DFT results

ordered Ni₅AlSe₁.₅S₀.₅ [Amm2]; mBEEF (remark: doubtful: it includes the strain energy of another functional's geometry); ΔH_mix relative to Ni₅AlSe₂ (I4/mmm) and Ni₅AlS₂ (I4/mmm): -1.269 meV atom⁻¹